| Compound | Symmetry | System | Method | Remark | Result | measured |
|---|---|---|---|---|---|---|
| TiW2Cu intermetallic | P4mm, no. 99 | - | PET-MAD-S 1.6 (machine-learned potential) | without LO-TO splitting | ω_max(Γ) 274 cm^-1 | - |
| Sn4K2SeS7 | P1, no. 1 | - | DFT (PBEsol) | - | m_h* (harmonic average over directions) 2.209 mₑ | - |
| Ti3Cu intermetallic | Pm-3m, no. 221 | - | vdW-DF-cx | without LO-TO splitting | ω_max(Γ) 272 cm^-1 | - |
| V2Ir3Zn | P4/mmm | - | DFT (PBEsol) | - | volume 13.5 Å³/atom | - |
| La3Au2Sn4 | C2/m | - | PET-OMAD-S (machine-learned potential) | - | volume 26.9 Å³/atom | - |
| ZnSrGe2O6 | R-3, no. 148 | - | SOGGA | - | ΔE_f -1.99 eV/atom | - |
| PtNiCo2W2Ti2 | Cmmm, no. 65 | under biaxial strain of +1% in the (001) plane | N12-SX | - | DOS near E_F (about ±0.2 eV) 0.580 states/eV per atom | - |
| indium gallium aluminum arsenide (InGa3Al4As8) | C2, no. 5 | pressure: 3 GPa | r²SCANh | - | calculated direct band gap 1.850 eV | - |
| Ga2Rb2As2O | C2/m, no. 12 | - | HSE06+BSE | - | E_b^exc of the direct-exciton ground state 0.445 eV | - |
| MgAu2Ga intermetallic | Fm-3m, no. 225 | under biaxial strain of +2.4% in the (001) plane | mBEEF | doubtful: the k-mesh, or the interpolation on it, may be too coarse | strain-induced change in total energy 0.570 meV/atom; mean in-plane stress σ_∥ (positive = tensile) -0.530 GPa | - |
| Cu3SeF8 | C222, no. 21 | - | DFT (PBEsol) | - | maximum spin magnetic moment on a single atom 0.334 Bohr magnetons | - |
| CdPb5SeTe5 | P3m1, no. 156 | under biaxial strain of -2.4% in the (0001) plane | DFT (r2SCAN) | - | volume 32.0 Å³/atom | - |
| Li4FeN2 (lithium nitridoferrate(II)) | Immm, no. 71 | - | hybrid DFT (HSE06) | doubtful: this method may have relaxed the cell to another structure than the given one | volume 12.7 Å³/atom | - |
| SrBaSb2O6 | Cm, no. 8 | - | DFT (r2SCAN) | - | CBM effective mass 0.31 mₑ | - |
| Heusler InNi2U | - | under biaxial strain of +2.4% in the (001) plane | DFT-LDA | - | volume 16.2 Å³/atom | - |
| SiSe2 | Ibam | +0.75% uniaxial strain along [100] | SCAN0 | - | calculated band gap 3.81 eV | unstrained SiSe2 (phase not stated): band gap = 2.4 eV |
| Ca4O2TeSe | Amm2, no. 38 | - | DFT (PBEsol) | - | ΔE_f -2.33 eV/atom | - |
| MnPt6In intermetallic | P4/mmm, no. 123 | sheared by +1.8% between the [110] and [001] axes | DFT (PBEsol) | - | DOS near E_F (about ±0.2 eV) 0.766 states/eV per atom; spin polarisation near the Fermi level 14.99 %; maximum spin magnetic moment on a single atom 3.622 Bohr magnetons; strain-induced change in total energy 1.434 meV/atom; shearing stress (τ) 1.685 GPa | - |
| Mg3WN4 | C2/m | +0.5% biaxial strain in the (001) plane | MACE-MPA-0 (machine-learned potential) | - | strain-induced change in total energy 0.230 meV/atom; mean in-plane stress σ_∥ (positive = tensile) 0.572 GPa | - |
| cobalt rhenium arsenide (CoReAs2) | P63/mmc, no. 194 | - | WC | doubtful: it includes the strain energy of another functional's geometry | ΔE_f 0.00 eV/atom | - |
| CoAg2AuIn2 | P3m1 | - | PET-OMat-S (machine-learned potential) | - | volume 18.1 Å³/atom | - |
| HgMg3S3Te | P3m1 | - | DFT (PBEsol) | - | ΔE_f -0.92 eV/atom | - |
| C4H12Br4FeAs | F-43m, no. 216 | sheared by +1.5% between the [001] and [110] axes | HSE06+D3 | doubtful | m_h* (harmonic average over directions) 1.565 mₑ | - |
| Lu2SSe2 | Immm | - | SCAN | - | calculated band gap 1.28 eV | - |
| As4Te3 | R-3m | -0.8% biaxial strain in the (0001) plane | DFT (r2SCAN) | - | calculated band gap 0.00 eV | - |
| CsRb2MnO4 | I-42m | at 1 GPa | hybrid DFT (HSE06) | - | lattice parameter a 6.681 Å; c-axis length 7.602 Å; mass density 4.138 g/cm³; mean distance to the closest neighbouring atom 2.129 Å; min. Cs–1NN distance 3.164 Å; distance from cesium to the furthest atom in its first coordination sphere 3.843 Å | - |
| potassium iridium sulfide (KIrS2) | P-3m1, no. 164 | - | r²SCAN+D3(BJ) | - | CBM effective mass 0.45 mₑ | - |
| lithium magnesium cadmium nitride (Li2MgCdN2) | R3m, no. 160 | - | AFQMC | - | energy of cohesion 3.025 eV/atom | - |
| 6R-TaS2 | R3m | -1.5% biaxial strain in the (0001) plane | r²SCAN+D3(BJ) | - | DOS near E_F (about ±0.2 eV) 0.533 states/eV per atom; strain-induced change in total energy 7.264 meV/atom; mean in-plane stress σ_∥ (positive = tensile) -4.065 GPa | - |
| Zn5Mg2S5Se2 | R3m, no. 160 | - | DFT (PBEsol) | - | calculated direct band gap 1.628 eV | - |
| TiV4Mo intermetallic | Cmmm, no. 65 | - | TM | - | volume 14.2 Å³/atom | - |
| NiRu7 | P-6m2 | -1% biaxial strain in the (10-10) plane | SCAN | - | DOS near E_F (about ±0.2 eV) 1.043 states/eV per atom | - |